Rh3CuGa2 (P-3m1) by DFT-HSE06 -> electronic density of states near the Fermi level (within about 0.2 eV) 0.293 states/eV per atom
Ag2CuAl (Imm2) by rSCAN -> electronic density of states near the Fermi level (within about 0.2 eV) 0.265 states/eV per atom, avg. Fermi velocity v_F 10.87 10⁵ m/s
D022 VPd3 (I4/mmm), (001) in-plane biaxial strain of -2% by DFT-PBEsol -> electronic density of states near the Fermi level (within about 0.2 eV) 0.822 states/eV per atom, avg. Fermi velocity v_F 3.126 10⁵ m/s, near-E_F spin polarization 19.44 %, maximum spin magnetic moment on a single atom 0.362 μB, energy difference ΔE with respect to the unstrained lattice 10.05 meV per atom, avg. in-plane stress (+ = tension) -5.812 GPa
HfTiNbGa (P4mm) by DFT-PBEsol -> electronic density of states near the Fermi level (within about 0.2 eV) 0.994 states/eV per atom, avg. Fermi velocity v_F 3.411 10⁵ m/s, Voigt–Reuss–Hill shear modulus 47.43 GPa, VRH Young's modulus 127.1 GPa, stiffness matrix element C11 173.1 GPa, stiffness matrix element C12 130.9 GPa
Ag4NiZn3 (P4/mmm) by r2SCAN+rVV10 -> electronic density of states near the Fermi level (within about 0.2 eV) 0.383 states/eV per atom
MgZrRuRh (F-43m) by r2SCAN-L -> electronic density of states near the Fermi level (within about 0.2 eV) 0.605 states/eV per atom, avg. Fermi velocity v_F 5.102 10⁵ m/s
MgIr2Sn2 (P-3m1), +0.75% biaxial strain in the (11-20) plane by optB88-vdW -> electronic density of states near the Fermi level (within about 0.2 eV) 0.406 states/eV per atom
NiAs-type IrSn, (11-20) in-plane biaxial strain of +0.5% by DFT-r2SCAN -> electronic density of states near the Fermi level (within about 0.2 eV) 0.361 states/eV per atom, avg. Fermi velocity v_F 8.418 10⁵ m/s, energy difference ΔE with respect to the unstrained lattice 0.649 meV per atom, avg. in-plane stress (+ = tension) 1.040 GPa
Heusler Co2MnGa (Fm-3m), -2% biaxial strain in the (111) plane by r2SCAN+SOC -> electronic density of states near the Fermi level (within about 0.2 eV) 0.592 states/eV per atom, maximum spin magnetic moment on a single atom 2.963 μB, largest absolute orbital contribution to an atom's magnetic moment 0.012 μB; vs experimental value: unstrained Co2MnGa (L21, Fm-3m): ordered moment 3 μB (for Mn)
In3S2 (R-3m), on the lattice of Sc3S2 by rev-vdW-DF2 -> electronic density of states near the Fermi level (within about 0.2 eV) 0.321 states/eV per atom
LaGeAl (P6_3/mmc) by optPBE-vdW (remark: doubtful) -> electronic density of states near the Fermi level (within about 0.2 eV) 0.317 states/eV per atom
In2NAs (P-4m2), -2.4% (001) biaxial strain, out-of-plane dimension fixed by DFT-PBEsol -> electronic density of states near the Fermi level (within about 0.2 eV) 0.216 states/eV per atom, avg. Fermi velocity v_F 3.135 10⁵ m/s, energy difference ΔE with respect to the unstrained lattice 14.64 meV per atom, avg. in-plane stress (+ = tension) -4.870 GPa
NiAgCu3 (R3m) by DFT-r2SCAN -> electronic density of states near the Fermi level (within about 0.2 eV) 0.445 states/eV per atom, near-E_F spin polarization -27.38 %, maximum spin magnetic moment on a single atom 0.445 μB
CaLaAuCu (F-43m) by DFT-PBEsol -> electronic density of states near the Fermi level (within about 0.2 eV) 0.685 states/eV per atom, avg. Fermi velocity v_F 4.625 10⁵ m/s, Voigt–Reuss–Hill shear modulus 24.36 GPa, VRH Young's modulus 64.65 GPa, stiffness matrix element C11 90.91 GPa, stiffness matrix element C12 48.03 GPa
SrFeRhP2 (I-4m2) by vdW-DF3-opt2 -> electronic density of states near the Fermi level (within about 0.2 eV) 0.430 states/eV per atom
OsPt5 (Cmmm) by BLYP+SOC -> electronic density of states near the Fermi level (within about 0.2 eV) 1.240 states/eV per atom